First-principles data

With DFT-r2SCAN, we obtain for Y$_3$Co$_2$In [P4/mmm] a volume of 22.0 Å³/atom.

Calculations on MnNpTiO$_6$ [P-31c] with r2SCAN+U yield a sizes of spin moments (with spin-orbit coupling, Mn) of 4.30 μB, a sizes of spin moments (with spin-orbit coupling, Np) of 1.03 μB and a net spin moment (with spin-orbit coupling) of 5.93 μB per formula unit.

With r2SCAN+rVV10 shifted to the HSE06 gap, we obtain for LiInCl$_2$ [Ima2] an onset of direct absorption at 1 per μm of 2.76 eV, a calculated onset above band gap of 0.07 eV, an onset of direct absorption at 10 per μm of 2.95 eV, a direct absorption at 589 nm of 0.00 per μm and an efficiency of an ideal solar cell 0.5 μm thick by direct absorption of 7.5 %.

With DFT-r2SCAN, we obtain for ScHfCo2 [P4/mmm] an interband ε2 (0.5 eV) of 19, an interband ε2 (0.75 eV) of 6.1, an interband ε2 (1 eV) of 5.0, an interband ε2 (1.25 eV) of 9.3, an interband ε2 (1.5 eV) of 13 and an interband ε2 (2 eV) of 13.